We ran SOGGA on Li4Bi4Se3S (Cm) and found that its calculated energy band gap is 0.00 eV. When the (11-20) surface of HfZrBiSb (P-3m1) (6.2 Å film) is calculated with DFT-HSE06, the calculated energy band gap is 0.00 eV. When the Ba₂ZnBi₂(100) surface (Cmc2₁) (9.7-Å-thick slab) is calculated with HISS, the calculated energy band gap is 0.87 eV. When the (110) surface of RhBi4 (P4/nbm) (13.3 Å film) is calculated with DFT-HSE06, the calculated energy band gap is 0.00 eV. In experiments on bulk RhBi4 (hexagonal), the band gap is 0 eV (a metal, no gap). We ran DFT-HSE06 on the (110) surface of RuPt2Ni2Al5 (P4mm) (8.5 Å film) and found that its calculated energy band gap is 0.00 eV. We ran DFT-PBEsol on wurtzite AlAs (P63mc) and found that its calculated energy band gap is 1.60 eV. In the lab, AlAs (F-43m) shows a band gap of 2.16 eV (298 K). When ordered AlAs₀.₈Sb₀.₂ (C2/m) is calculated with DFT-HSE06, the calculated energy band gap is 0.00 eV. We ran r2SCAN+SOC on the Y₆AlSb₂(101̄0) surface (P6̄2m) (21.2-Å-thick slab) and found that its calculated energy band gap is 0.00 eV. We ran DFT (LDA) on Pd₃PtSe₈ (R3̄) and found that its calculated energy band gap is 0.00 eV. We ran DFT-HSE06 on the (10-10) surface of IrCo (P-3m1) (6.9 Å film) and found that its calculated energy band gap is 0.00 eV. We ran PBEsol+SOC on Ba₂CoN₂ (I4/mmm) and found that its calculated energy band gap is 0.00 eV. We ran DFT-HSE06 on the Ag₂AuGaF₆(010) surface (C2/m) (17.1-Å-thick slab) and found that its calculated energy band gap is 3.15 eV. We ran DFT-HSE06 on the SrNiTeO₆(112̄0) surface (P312) (7.5-Å-thick slab) (remark: doubtful: the cells may be in different spin or electronic states, so their differences needn't come from the stated change) and found that its calculated energy band gap is 2.02 eV. We ran DFT-r2SCAN on the InSnI₃(110) surface (C2/m) (8.6-Å-thick slab) and found that its calculated energy band gap is 2.30 eV. We ran DFT-HSE06 on KNaPuCl₆ (Cm) and found that its calculated energy band gap is 3.20 eV. We ran M06-SX on Cd₃ZnHg₂O₆ (C2/m) and found that its calculated energy band gap is 2.12 eV. When WSi₃O₈ (Immm) is calculated with DFT-r2SCAN, the calculated energy band gap is 0.21 eV. We ran DFT-HSE06 on the Nb₄CrN₅(001) surface (I4/m) (6.5-Å-thick slab) and found that its calculated energy band gap is 0.00 eV. When V4O2HF7 (P1) is calculated with DFT-HSE06, the calculated energy band gap is 2.70 eV. When BaAg₂GeSe₃S (Cm) is calculated with DFT-PBEsol, the calculated energy band gap is 0.00 eV. We ran DFT-HSE06 on the Pd₅Au(100) surface (Cmmm) (7.8-Å-thick slab) and found that its calculated energy band gap is 0.00 eV. We ran DFT-r2SCAN on the Ti₈Al(001) surface (I4/mmm) (3.9-Å-thick slab) and found that its calculated energy band gap is 0.00 eV. When MgZnHf₂N₄ (C2) is calculated with DFT-HSE06, the calculated energy band gap is 3.48 eV. We ran HISS+SOC on Ti₃Ag₃S₈ (R3̄m) and found that its calculated energy band gap is 0.00 eV.